Simulation summary

Formula & Symmetry & Method & Bulk modulus [GPa] \\
\hline
Ti2N2O & Cmc21 & PBEsol & 102 \\
ordered Ta0.2Nb0.8Ru & C2/m & SevenNet-0 (machine-learned potential) & 207 \\